First-principles data

compound, symmetry, case, functional, result
TaNb3C4, Imm2, -, GGA-PBEsol, average DOS within approximately ±0.2 eV of the Fermi level 0.811 states/eV per atom
gallium telluride Ga3Te, Fm-3m, -, DFT-LDA, average DOS within approximately ±0.2 eV of the Fermi level 0.538 states/eV per atom
WPI, -, sheet, GGA-PBEsol, average DOS within approximately ±0.2 eV of the Fermi level 0.588 states/eV per atom
HfTaAlC, P-3m1, +2.4% uniaxial strain along [0001], GGA-PBE, average DOS within approximately ±0.2 eV of the Fermi level 0.338 states/eV per atom; E_strain 6.461 meV/atom; uniaxial stress σ (positive in tension) 5.324 GPa